## β-Ga2O3 in C2/m, No. 12, complex formed by a Cl dopant on an O site and a Be dopant on a Ga site, charge state +2, 4-fold coordinated Ga site and 3-fold coordinated O site, C1 symmetry
DFT-r2SCAN results
remark: the ground state's spin is unsure
mean Be–O distance (defect Be to 3 O neighbours): 1.592 Å
chlorine–oxygen bond distance in the defect center: 1.686 Å
total spin magnetic moment: 0 μ_B